Simulation summary

| compound | theory | d_TS(ad–Mo), shortest, lowest-barrier hop [Å] | height above the topmost atom of the clean surface at the saddle point of the lowest-barrier hop [Å] | Bader charge at the saddle point for the most favorable hop [e] | adatom spin moment magnitude (Hirshfeld) at the lowest-barrier hopping saddle point [μB] |
|---|---|---|---|---|---|
| a single Ir adatom on Mo(110) under 1.5% of biaxial compression | r2SCAN+rVV10 | 2.37 | 1.86 | -0.82 | 0.00 |